DFT results

Task: estimate the r2SCAN meta-GGA result for a (11-21)-oriented ThIrSn surface (space group P-62m) (remark: on the ThIr side of (11−21), nearest to Ir and Th).
Answer: r2SCAN final-state (FS) energy of CH₄ split into neighbouring adsorbates 0.06 eV

Q: What does r2SCAN meta-GGA give for a (10-12)-oriented LaAgPb surface (space group P6₃mc) (remark: on the Ag side of (10−12), nearest to Ag and La)?
A: The r2SCAN final-state (FS) energy of CH₄ split into neighbouring adsorbates is 0.03 eV.

Q: What does r2SCAN meta-GGA give for a (10-11)-oriented LaCuGe surface (space group P-6m2) (remark: on the Cu side of (10−11), nearest to Cu)?
A: The r2SCAN final-state (FS) energy of CH₄ split into neighbouring adsorbates is -0.80 eV.

Q: What does r2SCAN meta-GGA give for a (3-1-21)-oriented Ni₃RhGa₃Ge surface (space group R3) (remark: on the NiRhGa2 side of (3−1−21), nearest to Ni and Rh)?
A: The r2SCAN final-state (FS) energy of CH₄ split into neighbouring adsorbates is 0.37 eV.

Q: What does r2SCAN meta-GGA give for a (0 0 1)-oriented TmNi₂P₂ surface (space group Pnma) (remark: on (001), nearest to Ni and Tm)?
A: The r2SCAN final-state (FS) energy of CH₄ split into neighbouring adsorbates is 0.54 eV.

Task: estimate the r2SCAN meta-GGA result for the (010) surface of ThPt (space group Cmcm) (remark: on (010), nearest to Pt and Th).
Answer: r2SCAN final-state (FS) energy of CH₄ split into neighbouring adsorbates -0.13 eV

Q: What does r2SCAN meta-GGA give for a (0 0 1)-oriented UPt₃Ge surface (space group P4mm) (remark: on the U side of (001), nearest to Pt and U)?
A: The r2SCAN final-state (FS) energy of CH₄ split into neighbouring adsorbates is 0.21 eV.

Q: What does r2SCAN meta-GGA give for a (10-11)-oriented ThRhP surface (space group P-6m2) (remark: on the Rh side of (10−11), nearest to Rh)?
A: The r2SCAN final-state (FS) energy of CH₄ split into neighbouring adsorbates is -0.49 eV.

Q: What does r2SCAN meta-GGA give for a (0 1 1)-oriented ThMgAg₂Pb₂ surface (space group Pmn2₁) (remark: on the second side of (011), nearest to Pb and Th)?
A: The r2SCAN final-state (FS) energy of CH₄ split into neighbouring adsorbates is 0.30 eV.

Task: estimate the r2SCAN meta-GGA result for a (1 0 0)-oriented TmCuPb surface (space group F-43m) (remark: on (100), nearest to Cu).
Answer: r2SCAN final-state (FS) energy of CH₄ split into neighbouring adsorbates -0.48 eV

Q: What does r2SCAN meta-GGA give for a (1 0 3)-oriented NdNi₂P₂ surface (space group I4/mmm) (remark: on (103), nearest to Ni)?
A: The r2SCAN final-state (FS) energy of CH₄ split into neighbouring adsorbates is 1.11 eV.

Task: estimate the r2SCAN meta-GGA result for a (0 1 0)-oriented YPd surface (space group Cmcm) (remark: on (010), nearest to Pd and Y).
Answer: r2SCAN final-state (FS) energy of CH₄ split into neighbouring adsorbates -0.32 eV

Q: What does r2SCAN meta-GGA give for a (0 0 1)-oriented ScZrNi₂Pb₂ surface (space group P-4m2) (remark: on the second side of (001), nearest to Ni)?
A: The r2SCAN final-state (FS) energy of CH₄ split into neighbouring adsorbates is -0.59 eV.

Q: What does r2SCAN meta-GGA give for the (11-21) surface of NiPtSi (space group P-62m) (remark: on the NiSi side of (11−21), nearest to Ni and Pt)?
A: The r2SCAN final-state (FS) energy of CH₄ split into neighbouring adsorbates is -0.09 eV.

Task: estimate the r2SCAN meta-GGA result for a (1 2 1)-oriented Sc₃Cu₄Si₄ surface (space group Immm) (remark: on (121), nearest to Cu and Si).
Answer: r2SCAN final-state (FS) energy of CH₄ split into neighbouring adsorbates 0.23 eV

Q: What does r2SCAN meta-GGA give for a (0 1 0)-oriented CrB-type ThIr surface (remark: on (010), nearest to Ir)?
A: The r2SCAN final-state (FS) energy of CH₄ split into neighbouring adsorbates is 0.16 eV.

Q: What does r2SCAN meta-GGA give for a (1 0 1)-oriented ScCuSi surface (space group Pnma) (remark: on (101), nearest to Cu)?
A: The r2SCAN final-state (FS) energy of CH₄ split into neighbouring adsorbates is -0.86 eV.